NaSnS2 (sodium tin sulfide) [#227] by r2SCAN+rVV10 => unscreened plasma frequency along a 2.94 eV, ω_p,b 2.94 eV, Drude plasma frequency for E ∥ c 2.94 eV, free-carrier plasma frequency along the direction where it is highest 2.94 eV
VMo2Tc intermetallic [#225] by DFT-r2SCAN (remark: the magnetic order is undecided) => maximum magnetic moment on an individual atom 0.14 Bohr magnetons, μ_0M 0.01 T, absolute spin polarisation at the Fermi level 1 %, magnetic energy difference ΔE = E_other − E_FM (lowest-energy other order) 0.0 meV per magnetic atom